* otherwise H-saturated Si(110) surface, band of the bend of SiH bonded to three Si (4 modes per cell) beside the reacting site before the step SiHCl3(g) → SiHCl2* + Cl* (at two bonded surface atoms (bare Ge and bare Ge)), 1.3 nm² surface cell: DFT (PBEsol) (remark: not checked against measurements) infrared intensity per cell for polarization perpendicular to the surface 1.9 km/mol
* amorphous InGaZnO4 with 6.9 OH per nm², band of the bend of OH bonded to Al and In (the lower in wavenumber of 2 such; one mode per cell) at the reacting site after the step O-H* + O-AlCl2* → (O)2AlCl* + HCl (earlier: AlCl3 monomer binds at O-H and loses Cl as HCl), 1.2 nm² cell: r2SCAN+rVV10 (remark: not checked against measurements; one small patch, and a learned potential made the glass; other bonds also changed, which the equation doesn't show; the product may have lower forms; less sure, as it couples to atoms that were held) infrared intensity per cell for polarization perpendicular to the surface 60 km/mol
* amorphous HfO2 with a surface OH density of 6.7 nm⁻², band of the antisymmetric Hf-O stretch of OH bonded to two Hf (one mode per cell) at the reacting site after the step O-H* + HfCl4 → O-HfCl3* + HCl, 1.2 nm² surface cell: r2SCAN+rVV10 (remark: not checked against measurements; one small patch, and a learned potential made the glass; the product may have lower forms) infrared intensity per cell for polarization perpendicular to the surface 40 km/mol
* pristine Ru(0001) slab, band of the skeletal bend at Ti bonded to three N and three Ru (one mode per cell) at the reacting site after the step Ti(NMe2)4 → Ti(NMe2)3* + NMe2*, 1.0 nm² surface cell: DFT (PBEsol) (remark: not checked against measurements; the product may have lower forms) infrared intensity per cell for polarization perpendicular to the surface 0.0 km/mol